{"formula": "monoclinic Na3GaH2P2O9", "sg": "C2/m, No. 12", "xc": "r2SCAN+SOC", "valence-band spin splitting [meV]": 0.00, "valence-band linear Rashba/Dresselhaus spin-splitting coefficient [eV Å]": 0.00, "energy separation of the spin-split conduction bands [meV]": 0.00, "conduction-band spin-splitting constant α [eV Å]": 0.00}
{"formula": "orthorhombic MgBa2P2", "sg": "Cmc2_1, No. 36", "xc": "r2SCAN+SOC", "valence-band spin splitting [meV]": 0.00, "valence-band linear Rashba/Dresselhaus spin-splitting coefficient [eV Å]": 0.15, "energy separation of the spin-split conduction bands [meV]": 0.00}
{"formula": "orthorhombic germanium diarsenide (GeAs2)", "sg": "Pbam, No. 55", "xc": "r2SCAN+SOC", "valence-band spin splitting [meV]": 0.00, "valence-band linear Rashba/Dresselhaus spin-splitting coefficient [eV Å]": 0.00, "energy separation of the spin-split conduction bands [meV]": 0.00, "conduction-band spin-splitting constant α [eV Å]": 0.00}
{"formula": "orthorhombic Ba3SiO", "sg": "Imma, No. 74", "xc": "r2SCAN+SOC", "valence-band spin splitting [meV]": 0.00, "valence-band linear Rashba/Dresselhaus spin-splitting coefficient [eV Å]": 0.00, "energy separation of the spin-split conduction bands [meV]": 0.00, "conduction-band spin-splitting constant α [eV Å]": 0.00}
{"formula": "Na2S4O6·2H2O", "sg": "C2", "xc": "r2SCAN+SOC", "valence-band spin splitting [meV]": 0.00, "energy separation of the spin-split conduction bands [meV]": 1}
{"formula": "HfAuAl", "sg": "F-43m", "xc": "r2SCAN+SOC", "valence-band spin splitting [meV]": 86, "energy separation of the spin-split conduction bands [meV]": 9, "conduction-band spin-splitting constant α [eV Å]": 0.31}
{"formula": "triclinic BaBS3", "sg": "P1, No. 1", "xc": "r2SCAN+SOC", "valence-band spin splitting [meV]": 0.00, "energy separation of the spin-split conduction bands [meV]": 0.00}
{"formula": "monoclinic Al(NO3)3·6H2O", "sg": "C2/c, No. 15", "xc": "r2SCAN+SOC", "valence-band spin splitting [meV]": 0.00, "valence-band linear Rashba/Dresselhaus spin-splitting coefficient [eV Å]": 0.00, "energy separation of the spin-split conduction bands [meV]": 0.00, "conduction-band spin-splitting constant α [eV Å]": 0.00}
{"formula": "monoclinic ZnNa2SbH", "sg": "P2_1/m, No. 11", "xc": "r2SCAN+SOC", "valence-band spin splitting [meV]": 0.00, "valence-band linear Rashba/Dresselhaus spin-splitting coefficient [eV Å]": 0.00, "energy separation of the spin-split conduction bands [meV]": 0.00, "conduction-band spin-splitting constant α [eV Å]": 0.00}
{"formula": "orthorhombic VLiCs2O4", "sg": "Cmc2_1, No. 36", "xc": "r2SCAN+SOC", "valence-band spin splitting [meV]": 3, "energy separation of the spin-split conduction bands [meV]": 0.00}
{"formula": "triclinic As2OS2", "sg": "P1, No. 1", "xc": "r2SCAN+SOC", "valence-band spin splitting [meV]": 0.00, "energy separation of the spin-split conduction bands [meV]": 0.00, "conduction-band spin-splitting constant α [eV Å]": 0.10}
{"formula": "BaBeS2", "sg": "Ama2", "xc": "r2SCAN+SOC", "valence-band spin splitting [meV]": 0.00, "energy separation of the spin-split conduction bands [meV]": 1}
{"formula": "rhombohedral SnSrTl2Cl6", "sg": "R3, No. 146", "xc": "r2SCAN+SOC", "valence-band spin splitting [meV]": 0.00, "energy separation of the spin-split conduction bands [meV]": 28, "conduction-band spin-splitting constant α [eV Å]": 0.21}
{"formula": "trigonal InYSrBr6", "sg": "P-31c, No. 163", "xc": "r2SCAN+SOC", "valence-band spin splitting [meV]": 0.00, "valence-band linear Rashba/Dresselhaus spin-splitting coefficient [eV Å]": 0.00, "energy separation of the spin-split conduction bands [meV]": 0.00, "conduction-band spin-splitting constant α [eV Å]": 0.00}
{"formula": "monoclinic C3H12Li2N6O7S", "sg": "C2/c, No. 15", "xc": "r2SCAN+SOC", "valence-band spin splitting [meV]": 0.00, "valence-band linear Rashba/Dresselhaus spin-splitting coefficient [eV Å]": 0.00, "energy separation of the spin-split conduction bands [meV]": 0.00, "conduction-band spin-splitting constant α [eV Å]": 0.00}
{"formula": "monoclinic PbBe2P2O8", "sg": "P2_1/c, No. 14", "xc": "r2SCAN+SOC", "valence-band spin splitting [meV]": 0.00, "valence-band linear Rashba/Dresselhaus spin-splitting coefficient [eV Å]": 0.00, "energy separation of the spin-split conduction bands [meV]": 0.00, "conduction-band spin-splitting constant α [eV Å]": 0.00}
{"formula": "orthorhombic ScAuSrTe3", "sg": "Cmcm, No. 63", "xc": "r2SCAN+SOC", "valence-band spin splitting [meV]": 0.00, "valence-band linear Rashba/Dresselhaus spin-splitting coefficient [eV Å]": 0.00, "energy separation of the spin-split conduction bands [meV]": 0.00, "conduction-band spin-splitting constant α [eV Å]": 0.00}
{"formula": "InF", "sg": "Pbcm", "xc": "r2SCAN+SOC", "valence-band spin splitting [meV]": 0.00, "valence-band linear Rashba/Dresselhaus spin-splitting coefficient [eV Å]": 0.00, "energy separation of the spin-split conduction bands [meV]": 0.00, "conduction-band spin-splitting constant α [eV Å]": 0.00}
{"formula": "monoclinic C10H10N4O2", "sg": "C2/c, No. 15", "xc": "r2SCAN+SOC", "valence-band spin splitting [meV]": 0.00, "valence-band linear Rashba/Dresselhaus spin-splitting coefficient [eV Å]": 0.00, "energy separation of the spin-split conduction bands [meV]": 0.00, "conduction-band spin-splitting constant α [eV Å]": 0.00}
{"formula": "orthorhombic Nb2TaO7F", "sg": "Cmmm, No. 65", "xc": "r2SCAN+SOC", "valence-band spin splitting [meV]": 0.00, "valence-band linear Rashba/Dresselhaus spin-splitting coefficient [eV Å]": 0.00, "energy separation of the spin-split conduction bands [meV]": 0.00, "conduction-band spin-splitting constant α [eV Å]": 0.00}
{"formula": "C8H9NOS", "sg": "P-1", "xc": "r2SCAN+SOC", "valence-band spin splitting [meV]": 0.00, "valence-band linear Rashba/Dresselhaus spin-splitting coefficient [eV Å]": 0.00, "energy separation of the spin-split conduction bands [meV]": 0.00, "conduction-band spin-splitting constant α [eV Å]": 0.00}
{"formula": "Mg3TeSe2", "sg": "Cc", "xc": "r2SCAN+SOC", "valence-band spin splitting [meV]": 0.00, "energy separation of the spin-split conduction bands [meV]": 0.00}
{"formula": "rhombohedral magnesium gallate (MgGa2O4)", "sg": "R3m, No. 160", "xc": "r2SCAN+SOC", "valence-band spin splitting [meV]": 0.00, "energy separation of the spin-split conduction bands [meV]": 0.00}
{"formula": "orthorhombic ScCuSrTeS2", "sg": "Cmcm, No. 63", "xc": "r2SCAN+SOC", "valence-band spin splitting [meV]": 0.00, "valence-band linear Rashba/Dresselhaus spin-splitting coefficient [eV Å]": 0.00, "energy separation of the spin-split conduction bands [meV]": 0.00, "conduction-band spin-splitting constant α [eV Å]": 0.00}